DFT results

Task: estimate the r²SCAN result for GaInCo4Y4 in C2, no. 5 (spin polarization neglected).
Answer: computed band gap 0.0 eV

Q: What does DD-RSH-CAM give for TiSeS4 in P2/m, no. 10 (same cell size and shape as ZrSeS4)?
A: The computed band gap is 0.9 eV.

Task: estimate the SOGGA result for Sn3AlAg2Ca2 in Cm, no. 8 (pressure: 0.5 GPa).
Answer: computed band gap 0.0 eV

Task: estimate the LDA result for thortveitite-type scandium digermanate.
Answer: computed band gap 4.4 eV